[GGA-PBE] PbCdTe₂ (R-3m), (11-20) slab, d_slab = 9.0 Å: surface energy = 0.15 J/m2
[GGA-PBEsol] zincblende BeTe, (110) slab, d_slab = 5.9 Å: surface energy = 0.55 J/m2
[GGA-PBE] Nb2AlC MAX phase (P63/mmc), (10-10) surface, 10.8 Å film: surface energy = 2.81 J/m2
[GGA-PBEsol] AlB2-type NbB₂, (11-20) slab, d_slab = 7.7 Å: surface energy = 2.94 J/m2
[SevenNet-l3i5 (machine-learned potential)] Cr₂VAs₂I₂ (C2/m), (001) slab, d_slab = 18.4 Å: surface energy = 0.13 J/m2
[revPBE] CdZnPF (P-6m2), (11-20) surface, 4.0 Å film (remark: doubtful: it includes the strain energy of another functional's geometry): surface energy = 0.07 J/m2
[PET-OMAD-S (machine-learned potential)] hcp Pd (P6₃/mmc), (0001) slab, d_slab = 13.9 Å: surface energy = 1.45 J/m2 [measured: Pd (fcc, Fm-3m): mean surface energy = 2.1 J/m²]
[rigid-ion Morse (force field)] ordered Sn₀.₅Si₀.₅O₂ (P-42₁m), (100) slab, d_slab = 6.7 Å: surface energy = 1.56 J/m2
[r²SCAN] SiC (Pmma), (100) surface, 6.0 Å film: surface energy = 1.93 J/m2 [measured: SiC (phase not stated): mean surface energy = 2.8 J/m² (ceramic)]
[PET-OMat-S (machine-learned potential)] L12 TiCo₃ (Pm-3m), (111) slab, d_slab = 6.1 Å: surface energy = 2.26 J/m2
[PET-OMAD-S (machine-learned potential)] Ga3AsSb2 (P3m1), (11-20) surface, 4.3 Å film: surface energy = 0.46 J/m2
[MACE-MPA-0 (machine-learned potential)] WCr₂P₃ (P-6m2), (11-20) slab, d_slab = 6.2 Å: surface energy = 2.11 J/m2